Calculated properties

- BNi2 (space group I4/mcm, #140): HSE03 D(E) averaged from about 0.4 eV below to about 0.4 eV above E_F 0.420 states/eV per atom
- Pd9Ta2Zn (space group P4/mmm, #123), neutral Pd antisite on the Ta site (PdTa), 24-atom cell, μ_i = μ_i(pure element): hybrid DFT (HSE06) (remark: doubtful: it includes the strain energy of another functional's geometry) E_f 1.96 eV